AgSn2Se3 (silver tin selenide) [Immm] by PBEsol -> resistivity at 300 K of a square wire 8 nm wide, with spin-orbit coupling 51.6 μΩ cm